Crystal; Space group; Theory; Result
thallium hexachloroosmate (Tl2OsCl6); #139; r2SCAN+rVV10 shifted to the HSE06 gap; "ordinary-ray index of refraction at a wavelength of 589 nm 2.26; refractive index at 589 nm for light polarized along c 2.51"
AgAlIn4Te8; #111; hybrid DFT (HSE06); "computed minimum vertical gap between the valence and conduction bands 1.21 eV; computed electronic band gap Eg with SOC included 1.00 eV; computed spin-orbit-corrected direct band-gap energy 1.00 eV"
NaMnInCl4; P21/m; r2SCAN+U+rVV10; "electron effective mass in a direction tilted 6 degrees from the perpendicular to the ab plane 0.90 m_0; electron effective mass along [010] 1.1 m_0; electron effective mass along a direction 6° from [100] 2.5 m_0"
ISb2Te; #166; r2SCAN+rVV10 shifted to the HSE06 gap; "static index of refraction (electronic only) 4.20; electronic contribution to the dielectric constant 17.6; refractive index n (λ = 589 nm) 4.31; birefringence Δn at long wavelengths 0.270; birefringence at a wavelength of 589 nm 0.510; absorption threshold for vertical transitions at α = 1 μm⁻¹ 0.66 eV"
ScTc2U; #123; DFT (r2SCAN); "interband contribution to ε2 at 3 eV 26; interband contribution to ε2 at 5 eV 14"
BaAu2In2; I4/mmm; DFT (r2SCAN); DOS at the Fermi level 0.60 per eV per atom
AgCa4Pt2; #166; DFT (r2SCAN); "L* 83; CIE a* -8; b* coordinate in CIELAB colour space 16; C* 18"
AgCoF6Sr; #102; r2SCAN+U shifted to the HSE06 gap; "ordinary-ray index of refraction at a wavelength of 589 nm 1.77; refractive index at 589 nm for light polarized along c 1.66"
BiCl3KNO3; #14; DFT (r2SCAN); "electron effective mass mn* (density of states) 5.9 m_0; NC (300 K) 3.6e+20 cm^-3; energy separation to the next conduction band 0.00 eV; effective mass of a hole (m*h) 3.8 m_0; density of states effective mass of holes 9.4 m_0; VB effective density of states at 300 K 7.2e+20 cm^-3"
Ag3Cl6I2Pu; #12; r2SCAN+rVV10; DOS at EF with SOC 0.57 per eV per atom
AuGe3La2Pd4; #115; DFT (r2SCAN); "electric field gradient Vzz at La -2.60 ×10²¹ V/m²; ηQ(La) 0.36; magnitude of CQ(La) 12.9 MHz; position of the highest-frequency peak in the lanthanum NQR spectrum 2.73 MHz"
Ag2Al4Y3; #12; DFT (r2SCAN); atomic volume 21.5 A^3/atom